Calculated properties

Task: estimate the PBEsol, with the gap widened to HSE06's result for 6R-lead diiodide (carriers: electrons).
Answer: electronic dielectric constant with a scissor shift to the HSE06 band gap 5.4 and static dielectric constant with the band gap corrected to the HSE06 value 17.3